Calculated properties

Q: What does RPBE//rev-vdW-DF2 give for AlH3(N(CH3)3) adsorbed on Al/Ni-terminated NiAl(110) precovered with 0.6 iPr-amd per nm² (1.64 nm² cell, iPr-amd: N,N'-diisopropylacetamidinate) (remark: the same calculation in rev-vdW-DF2 missed its lab check on clean surfaces)?
A: The surface binding energy of the adsorbate, Eb (negative if bound) is -0.95 eV.

Q: What does rev-vdW-DF2 give for cyclo[C(CH3)(SiCl3)CHCHCHCH]* on ZrSi2(021), Si termination, indexed with c < a < b (remark: this method missed its lab check)?
A: The surface binding energy of the adsorbate, Eb (negative if bound) is -1.12 eV and the reaction energy of formation from gaseous CH4, SiH4, HCl and H2 is 2.91 eV.

Q: What does optB88-vdW//rev-vdW-DF2 give for SiH3N(CH3)2 on (010)-oriented NiSi with a mixed Ni/Si terminating layer (crystal axes chosen so that b < a < c) (remark: the same calculation in rev-vdW-DF2 missed its lab check; some starts fell apart, so it may be short-lived)?
A: The surface binding energy of the adsorbate, Eb (negative if bound) is -1.55 eV and the reaction energy of formation from gaseous CH4, NH3, SiH4 and H2 is 0.02 eV.

Q: What does rev-vdW-DF2 give for CH3/I-covered γ-TiAl(110) (Al-terminated, 7.3 I/nm²) (1.37 nm² cell) (remark: this method missed its lab check on clean surfaces; the surface itself rearranges; the layer rearranges into a lower form than its reference; the layer has a lower arrangement that the search missed; the search may have missed a lower arrangement of the layer; may include a further rebuilding of the surface)?
A: The surface binding energy of the adsorbate, Eb (negative if bound) is -1.47 eV.